## ZrO2 with the monoclinic P21/c structure, Al acceptors on 12.5% of the cation sublattice, O-site vacancies (3.12%) providing charge compensation, in-plane cell vectors of the polar phase's (001) plane scaled by +2% biaxial strain, own orientation of lowest energy, one special quasi-random Zr28Al4O62 cell
r2SCAN+rVV10 results
mean Born effective charge of Al: 3.43 e
mean Born effective charge of Zr: 5.18 e
mean Born effective charge of O: -2.56 e